First-principles data

Compound & Symmetry & Case & Method & Calculated lowest direct band-gap energy E$_{dir}$ [eV] \\
\hline
CaGe$_{4}$O$_{9}$ & C2 & +1% biaxial strain in the (010) plane & GW (G0W0@r2SCAN) & 5.700 \\